Computed values

With SevenNet-0 (machine-learned potential), we obtain for Pd7Ta (I4/mmm, No. 139) an elastic modulus C44 of 63.50 GPa, a Poisson's ratio νH in the Hill approximation of 0.376, a longitudinal wave speed cL in a polycrystal of 4.293 km s⁻¹, a transverse wave speed cT in a polycrystalline solid of 1.911 km s⁻¹ and a Debye temperature (elastic) of 257.2 K.